[HISS] monoclinic HfO2 (P21/c), Mn on Hf's site, net spin 5 μB at charge +2 and 4 μB at charge +1 (remark: the spin is unsure; the host also self-traps holes; such barriers missed their lab check, and real ones can be far lower): height of the crossing point above the initial-state minimum in the configuration coordinate diagram, hole capture at q = +1 = 0.04 eV, Eb (Marcus), hole capture, q = +1 = 0.04 eV
[HISS] diamond cubic elemental silicon (Fd-3m, #227), B_{Si}-Zn_{Si} complex, total spin moment of 1 μB in the 0 charge state and 0 μB in the -1 charge state (remark: the spin is unsure; from an extrapolated curve; such barriers missed their lab check, and real ones can be far lower): height of the crossing point above the initial-state minimum in the configuration coordinate diagram, electron capture at q = 0 = 0.87 eV, height of the crossing point above the initial-state minimum in the configuration coordinate diagram, hole capture at q = -1 = 0.09 eV
[r²SCAN] zinc-blende Si0.5Ge0.5, v_{Si}-F_{i} complex, alloy with ordered site occupancy, spin-only moment 0 μ_B at charge state +1, 1 μ_B at charge state 0 (remark: the same atoms are lower as another defect; from an extrapolated curve; such barriers missed their lab check, and real ones can be far lower): height of the crossing point above the initial-state minimum in the configuration coordinate diagram, electron capture at q = +1 = 1.78 eV
[HISS] low quartz (silicon(IV) oxide), H_{i} defect, total spin moment of 1 μB in the 0 charge state and 0 μB in the -1 charge state (remark: one charge is never the lowest (negative U); one vibration describes it poorly; from an extrapolated curve; such barriers missed their lab check, and real ones can be far lower): height of the crossing point above the initial-state minimum in the configuration coordinate diagram, hole capture at q = -1 = 1.98 eV